tetragonal Hf₂Zr₃C₂N₃ (110) surface [I4/mmm], 4.6-Å-thick slab / HSE12s / work function 2.4 eV